DFT results

At the WC level, a freestanding sheet of Nb$_4$S$_2$Te$_5$Se (remark: doubtful: it includes the strain energy of another functional's geometry) shows a ΔE$_{mix}$ vs. isostructural 2D Nb$_2$SSe$_3$ and 2D Nb$_2$STe$_3$ of -6.180 meV atom⁻¹. At the r²SCAN+rVV10 level, a sheet of Nb2STeSe2 (remark: doubtful: it includes the strain energy of another functional's geometry) shows a ΔE$_{mix}$ vs. isostructural 2D Nb$_2$SSe$_3$ and 2D Nb$_2$STe$_3$ of -2.658 meV atom⁻¹.